Sn2ZnCdCu4S8 [P-42m, no. 111], (001)-plane biaxial strain: +1% by PBEsol => strain normal to the (001) plane -1.323 %
sodium bismuth hafnium oxide NaBiHf2O6 [P4mm, no. 99] by r2SCAN => energy of formation -2.91 eV per atom
CoPd intermetallic [P-6m2, no. 187], +1.5% strain applied along the [0001] axis by MACE-MPA-0 (machine-learned potential) => volume 13.6 Å³ per atom
SnGeSb2Te5 [Cm, no. 8] by r2SCAN => volume 33.0 Å³ per atom
Fe2Co3Ni3 intermetallic [P4mm, no. 99], (001)-plane biaxial strain: +1.5% by EAM (force field) => volume 11.2 Å³ per atom
ScGaN2 [R-3m], +1% biaxial strain in the (0001) plane by PBEsol => lattice constant a 3.136 Å, lattice constant c 14.68 Å, density 5.684 g/cm³, mean distance to the nearest neighbour 2.174 Å, shortest distance from Sc to its first shell of neighbours 2.209 Å, longest distance from Sc to its first shell of neighbours 2.209 Å
NiWNb2Mo4 intermetallic [P4/mmm, no. 123], (001) plane strained biaxially by +1.5%, remaining dimensions unchanged by PBE => mean distance to the nearest neighbour 2.765 Å, shortest distance from W to its first shell of neighbours 2.761 Å, longest distance from W to its first shell of neighbours 2.761 Å
barium strontium hafnium oxide Ba2SrHf3O9 [Pmm2, no. 25] by PBEsol => mean electron mass 0.47 electron masses